{"compound": "interstitial H near the interface of pseudomorphic Si on Si0.75Ge0.25(001)", "system": "2.7 Å into the Si0.75Ge0.25 from interface 1, bonded to 2 Si at charge +1, bonded to 1 Si at charge -1, Fermi level at the VBM of Si0.75Ge0.25, against H2 molecules", "method": "DFT-HSE06", "remark": "one site in one model; not checked against measurements", "formation energy (charge +1) [eV]": 1.02, "formation energy (charge 0) [eV]": 1.74, "formation energy (charge -1) [eV]": 2.17}